First-principles data

1. Ba2Au3Zn4Sn intermetallic [P-4m2], neutral missing Zn atom (V(Zn)) (site 3 of 3), pure-element reservoirs, 30-atom supercell: HSE (remark: doubtful: it includes the strain energy of another functional's geometry) formation enthalpy 0.59 eV
2. TiNbAlN (titanium niobium aluminum nitride) [P-6m2], neutral Nb antisite on the Al site (Nb(Al)) (next to 6 Al and 6 Ti), pure-element reservoirs, 32-atom supercell: DFT-LDA (remark: doubtful: it includes the strain energy of another functional's geometry) formation enthalpy 1.07 eV
3. Ag3Al5 intermetallic [P2/m], neutral missing Ag atom (V(Ag)) (next to 6 Ag and 6 Al), 32-atom cell, Ag-rich growth conditions: r²SCAN formation enthalpy 0.64 eV
4. CaIn2PbCl6 [R3], neutral In interstitial, 30-atom cell, from the pure elements: HSE (remark: doubtful: it includes the strain energy of another functional's geometry) formation enthalpy 1.39 eV
5. OsCs2O2F4 [C2/m], neutral F self-interstitial (F(i)), pure-element reservoirs, 36-atom supercell: GGA-PBEsol formation enthalpy -0.78 eV
6. V4PdS8 (vanadium palladium sulfide) [I-4m2], neutral missing S atom (Va(S)) (4-fold site), pure-element reservoirs, 26-atom supercell: GGA-PBEsol formation enthalpy 1.69 eV
7. Ta4VN5 (tantalum vanadium nitride) [P-6m2], neutral vanadium antisite on the Ta site (site 2 of 2), pure-element reservoirs, 40-atom supercell: r²SCAN formation enthalpy 0.14 eV
8. SrIn2SnO6 (strontium indium tin oxide) [R3], neutral missing In atom (V(In)) (site 2 of 2), pure-element reservoirs, 40-atom supercell: r²SCAN formation enthalpy 8.83 eV
9. Mg4La2IrCu intermetallic [Amm2], neutral Ir self-interstitial (Ir(i)), pure-element reservoirs, 24-atom supercell: GGA-PBEsol formation enthalpy -0.22 eV
10. MgLu2TiO6 (magnesium lutetium titanium oxide) [P21/c], neutral missing Ti atom (V(Ti)), pure-element reservoirs, 40-atom supercell: GGA-PBEsol formation enthalpy 15.33 eV
11. WNb2Se2Te4 [P3m1], neutral missing Nb atom (V(Nb)) (site 2 of 2), pure-element reservoirs, 36-atom supercell: rVV10 formation enthalpy 1.86 eV
12. Zr2Ga intermetallic [P63/mmc], neutral missing Ga atom (V(Ga)), 36-atom cell, Ga-rich growth conditions: GGA-PBEsol formation enthalpy 3.54 eV